| Crystal | Space group | Case | Method | Remark | Result |
|---|---|---|---|---|---|
| MoSi2 (molybdenum disilicide) | I4/mmm | Na diffusing by the vacancy mechanism, replacing silicon, with a silicon-site vacancy as its partner | PBEsol on r2SCAN geometries | not checked against measurements; activation energies built on it missed their lab check | in-plane migration barrier, (001) plane 1.01 eV; upper limit on the migration energy for diffusion in all three dimensions 1.82 eV; highest saddle-point energy for solute jumps, relative to the most stable solute–vacancy pair 0.22 eV |
| Al3Ir | P6_3/mmc | point defect Al(i) | RPBE | the same calculation in r2SCAN missed its lab check on diffusion in compounds; may depend on the cell's size; may not be converged with the cell's size; the crystal distorts easily, so it may depend on the cell | migration barrier in the basal plane 0.90 eV; basal-plane migration barrier relative to the lowest metastable state on the path 0.54 eV; Em along c 1.57 eV; migration energy along c, referenced to the lowest-energy metastable state on the migration path 1.21 eV |
| NiSi (nickel monosilicide) | Pnma | Zn diffusing by the vacancy mechanism, Si sublattice, paired with V_Si, lattice parameters b < a < c | PBEsol on r2SCAN geometries | not checked against measurements; activation energies built on it missed their lab check | diffusion barrier along [010] 1.32 eV; upper limit on the migration energy for diffusion in all three dimensions 1.65 eV; highest saddle-point energy for solute jumps, relative to the most stable solute–vacancy pair 0.56 eV |
| Al3Nb (niobium trialuminide) | I4/mmm | point defect V(Nb), Al3Ti-type structure | RPBE | the same calculation in r2SCAN missed its lab check on diffusion in compounds; a lower path may exist | migration barrier in the basal plane 4.18 eV; Q⊥c (formation plus migration), stoichiometric crystal at 300 °C 5.80 eV |
| Ta2C (tantalum hemicarbide) | P-3m1 | W diffusing by the vacancy mechanism, replacing tantalum, with a tantalum-site vacancy as its partner | PBEsol on r2SCAN geometries | not checked against measurements; activation energies built on it missed their lab check | in-plane migration barrier, (001) plane 3.94 eV; upper limit on the migration energy for diffusion in all three dimensions 4.08 eV; highest saddle-point energy for solute jumps, relative to the most stable solute–vacancy pair 3.94 eV |
| CuAu-I ordered As2GaIn | P-4m2 | Ni hopping between interstitial positions, an ordered alloy, path: the lowest for long-range travel, charge 0 | r²SCAN | not checked against measurements | migration energy barrier 0.54 eV |
| hafnium vacancy on the Hf/Si-terminated (110) face of HfSi in the FeB structure | - | bulk-truncated surface | r²SCAN | this method missed its lab check on pure metals' adatoms; a lower path may exist; another, rearranged cut of this plane is lower; this ideal face wouldn't be stable in equilibrium | migration barrier across [001] 4.39 eV |
| Al2Ti | Cmmm | Ti_Al-V_Al pair, a < b setting | r²SCAN | this method missed its lab check on diffusion in compounds; uses lower magnetic states in which it wasn't relaxed | Em (∥ a) 1.32 eV; Ea for diffusion ∥ a, including the formation energy, stoichiometric material at 300 °C 4.14 eV; diffusion barrier along [100] with the lowest metastable state along the pathway as the energy zero 1.17 eV; b-axis migration barrier 2.01 eV; activation energy for diffusion along b (formation + migration), stoichiometric crystal at 300 °C 4.83 eV; Em (∥ b) from the lowest metastable minimum on the path 1.70 eV |
| TaN (tantalum nitride) | P-6m2 | Ti hopping between interstitial positions | PBEsol on r2SCAN geometries | not checked against measurements; a lower path may be missing | in-plane migration barrier, (001) plane 2.08 eV; upper limit on the migration energy for diffusion in all three dimensions 2.53 eV; solution energy at the highest saddle point, relative to bulk Ti 12.89 eV |
| diffusion of the interstitial Cu along the Σ13 (510)[001] symmetric tilt grain boundary in rock-salt TiN | - | - | r²SCAN | not checked against measurements | migration energy barrier in the [001] direction 0.58 eV |
| 4H-silicon carbide | - | V(Si)-mediated Ge(Si) diffusion, path: the lowest for long-range travel, charge 0 | r²SCAN | the pair may not be bound; not checked against measurements | migration energy barrier 4.68 eV |
| Zr vacancy on Si-terminated C49 ZrSi2(021) | - | bulk-truncated surface | PBEsol | the same calculation in r2SCAN missed its lab check on pure metals' adatoms; its lowest form is Si vacancy plus Si on Zr's site; a lower path may exist; a lower form of the defect may exist; another, rearranged cut of this plane is lower; this ideal face wouldn't be stable in equilibrium | migration barrier across [100] 4.32 eV; sum of formation and migration energies for diffusion across [100], stoichiometric composition at 300 °C 5.27 eV; migration barrier across [100] relative to the lowest metastable state on the path 3.91 eV; saddle-point energy for hopping across [100], referenced to the unreconstructed defect 3.87 eV |
| diffusion of the B interstitial or interstitialcy in bulk diamond-cubic Si | - | charge 0 | HSE06 | not checked against measurements | activation energy for migration 0.32 eV |
| zinc-blende GaAs | F-43m | Zr migration by the vacancy mechanism, path: the lowest for long-range travel, on Ga's site, paired with a vacancy of Ga, charge -2 | HSE06 | - | migration energy barrier 2.06 eV |
| single Rh adatom on the fcc Rh (100) surface | - | bulk-truncated surface, enlarged supercell with 175 sites | RPBE | the same calculation in r2SCAN missed its lab check | migration energy barrier 0.87 eV |
| Ti5Si3 (pentatitanium trisilicide) | P6_3/mcm | Pt hopping between interstitial positions | RPBE on r2SCAN geometries | not checked against measurements | diffusion barrier along [001] 0.41 eV; Em (3D) 2.69 eV; solution energy at the highest saddle point, relative to bulk Pt 0.64 eV |
| TiB2 (titanium diboride) | P6/mmm | Co diffusing by the vacancy mechanism, replacing titanium, with a titanium-site vacancy as its partner | r²SCAN | not checked against measurements; activation energies built on it missed their lab check | in-plane migration barrier, (001) plane 5.03 eV; upper limit on the migration energy for diffusion in all three dimensions 8.74 eV; highest saddle-point energy for solute jumps, relative to the most stable solute–vacancy pair 2.17 eV |
| Ti2N (dititanium nitride) | P4_2/mnm | Ru hopping between interstitial positions | HSE06 on r2SCAN geometries | not checked against measurements; a lower, disordered structure isn't counted; a hybrid on so coarse a k-mesh is unreliable in a metal | diffusion barrier along [001] 0.33 eV |
| AlN2Ti | I4_1/amd | Ni hopping between interstitial positions, atomically ordered alloy | r²SCAN | not checked against measurements | diffusion barrier along [100] 1.26 eV; Em (3D) 1.33 eV; solution energy at the highest saddle point, relative to bulk Ni 7.52 eV |
| diffusion of the interstitial C along the Σ3 (112)[1-10] symmetric tilt grain boundary in CsCl-type NiAl | - | - | RPBE | not checked against measurements | migration energy barrier in the [1-10] direction 1.08 eV; migration energy barrier in the [11-1] direction 1.26 eV; minimum migration barrier over directions, relative to the bulk value 0.68 eV; migration barrier in the easiest direction minus the bulk's, plus the segregation energy -0.30 eV |
| N2TaTi | I4_1/amd | Cu diffusing by the vacancy mechanism, alloy with ordered site occupancy, diffusing atom at a N lattice site, forming a pair with a missing N atom | HSE06 on r2SCAN geometries | not checked against measurements; a hybrid on so coarse a k-mesh is unreliable in a metal; activation energies built on it missed their lab check | diffusion barrier along [010] 2.36 eV |
| diffusion of the interstitial O along the Σ5 (310)[001] symmetric tilt grain boundary in L12 Al3Sc | - | - | PBEsol | not checked against measurements | migration energy barrier in the [001] direction 0.64 eV; migration energy barrier in the [1-30] direction 1.11 eV; minimum migration barrier over directions, relative to the bulk value 0.21 eV; migration barrier in the easiest direction minus the bulk's, plus the segregation energy -0.64 eV |
| single Cu adatom on the fcc Cu (100) surface | - | bulk-truncated surface, enlarged supercell with 175 sites | RPBE | the same calculation in r2SCAN missed its lab check | migration energy barrier 0.51 eV |
| ZrN | Fm-3m | Ti migration by the interstitial mechanism | optB86b-vdW on r2SCAN geometries | not checked against measurements | Em (3D) 0.65 eV; solution energy at the highest saddle point, relative to bulk Ti 8.68 eV |